Calculated properties

formula; symmetry; case; theory; remark; result
CaRhAs; P42/mmc; -; TPSS; doubtful; "R at 589 nm 51.87 %; refractive index at 589 nm 1.084; imaginary refractive index (589 nm) 2.160; refractive index at 193 nm 1.576"
Ta3W2Mo3; Pmmm; +1% biaxial strain in the (001) plane; DFT (PBEsol); -; "R at 589 nm 52.67 %; refractive index at 589 nm 2.979; imaginary refractive index (589 nm) 3.057; refractive index at 193 nm 1.050; imaginary refractive index (193 nm) 2.970"
AgAuS2; C2/m; +2.25% biaxial strain in the (010) plane; r²SCAN+rVV10; -; "R at 589 nm 41.63 %; refractive index at 589 nm 3.016; imaginary refractive index (589 nm) 2.131; refractive index at 193 nm 1.823; imaginary refractive index (193 nm) 2.042"
V5RhGa2; P-4m2; -; MS2; -; "R at 589 nm 60.84 %; refractive index at 589 nm 3.374; imaginary refractive index (589 nm) 3.916; refractive index at 193 nm 1.345; imaginary refractive index (193 nm) 2.173"
Cu2GeS3; Imm2; -; DFT (PBEsol); -; "R at 589 nm 27.68 %; refractive index at 589 nm 2.887; imaginary refractive index (589 nm) 0.926; refractive index at 193 nm 2.147; imaginary refractive index (193 nm) 1.640"
TiNi4Al5; P4/mmm; +1% biaxial strain in the (001) plane; DFT (PBEsol); -; "R at 589 nm 49.12 %; refractive index at 589 nm 2.395; imaginary refractive index (589 nm) 2.702; refractive index at 193 nm 1.615; imaginary refractive index (193 nm) 2.320"
CaAuAs; P-6m2; -2.4% uniaxial strain along [1-100]; DFT (r2SCAN); -; "R at 589 nm 41.37 %; refractive index at 589 nm 3.873; imaginary refractive index (589 nm) 1.636; refractive index at 193 nm 1.574; imaginary refractive index (193 nm) 1.430"
InAl2N2As; P3m1; -; LAK; doubtful; "R at 589 nm 48.02 %; refractive index at 589 nm 1.608"